Simulation summary

According to r2SCAN meta-GGA, La₂TiIr₄Ge₃ in P4̄m2 has a stiffness matrix element C11 of 228 GPa, a stiffness matrix element C12 of 126 GPa, a stiffness matrix element C13 of 125 GPa, a stiffness matrix element C33 of 225 GPa, a stiffness matrix element C44 of 55.3 GPa and a stiffness matrix element C66 of 67.1 GPa.
According to r²SCAN+rVV10, La₂YHfAs₄ in P2/m has a stiffness matrix element C46 of 25.0 GPa.